| compound | symmetry | case | method | remark | result |
|---|---|---|---|---|---|
| MgYNi₂Ga₂ | P3̄m1 | - | GGA-PBEsol | - | mean density of states in a window of roughly ±0.2 eV centred on EF 0.608 states/eV per atom; G_VRH 44.44 GPa; polycrystalline Young's modulus (Hill) 116.3 GPa; C11 199.5 GPa; C12 82.51 GPa; C13 61.88 GPa |
| Ba₂AgSi | - | (112̄0)-cut slab, ~9 Å thick, indexed on the ordered crystal's axes, outermost Ag replaced by Au | r2SCAN meta-GGA | doubtful: a missing or small moment may come from starting with too little spin, or none | mean density of states in a window of roughly ±0.2 eV centred on EF 0.582 states/eV per atom |
| Ti₂ZnAl₃ | - | (100)-cut slab, thickness ≈ 8 Å, indices referred to the ordered cell | vdW-DF-cx | - | mean density of states in a window of roughly ±0.2 eV centred on EF 0.639 states/eV per atom |
| Hf₂C | R3̄m | - | r2SCAN meta-GGA | - | mean density of states in a window of roughly ±0.2 eV centred on EF 0.582 states/eV per atom; mean Fermi velocity ⟨vF⟩ 3.929 10⁵ m/s |
| PdAuIn | R3̄m | - | r2SCAN meta-GGA | - | mean density of states in a window of roughly ±0.2 eV centred on EF 0.397 states/eV per atom |
| (110)-oriented Zr₃TaSi₂ surface | Fmm2 | 4.5 Å thick film | GGA-PBEsol | - | mean density of states in a window of roughly ±0.2 eV centred on EF 0.918 states/eV per atom |
| FePd2Zn | P4/mmm | (110) surface, 3.9 Å film | GGA-PBEsol | - | mean density of states in a window of roughly ±0.2 eV centred on EF 0.829 states/eV per atom; near-EF spin polarization -61.45 %; highest spin magnetic moment among all atomic sites 3.084 μ_B |
| (001)-oriented Fe₂PdNi₆ surface | C2/m | 7.1 Å thick film | DFT-LDA | - | mean density of states in a window of roughly ±0.2 eV centred on EF 1.383 states/eV per atom; near-EF spin polarization -72.54 %; highest spin magnetic moment among all atomic sites 2.830 μ_B |
| La3CoGa3Sn2 | P-62m | (10-10) surface, 6.4 Å film | r2SCAN meta-GGA | - | mean density of states in a window of roughly ±0.2 eV centred on EF 0.601 states/eV per atom |
| HfTaGe | I4/mmm | - | r2SCAN+D3(BJ)-ATM | - | mean density of states in a window of roughly ±0.2 eV centred on EF 0.376 states/eV per atom |
| (100)-oriented Ti₃InN surface | C2/m | 17.7 Å thick film | r2SCAN+SOC | - | mean density of states in a window of roughly ±0.2 eV centred on EF 0.751 states/eV per atom |
| (101̄0)-oriented Pd₆AlSn₂ surface | P6̄2m | 18.2 Å thick film | r2SCAN meta-GGA | - | mean density of states in a window of roughly ±0.2 eV centred on EF 0.310 states/eV per atom |